Calculated properties

Formula & Symmetry & System & Theory & Minimum Cu–Cu nearest-neighbor distance [Å] & Smallest separation between any copper atom and its nearest rhodium neighbour [Å] & Minimum Rh–Rh nearest-neighbor distance [Å] \\
\hline
Rh & Fm-3m & random distribution of Cu on the Rh sublattice, 5.8 defects per 100 lattice sites & DFT-PBEsol & 2.59 & 2.64 & 2.63 \\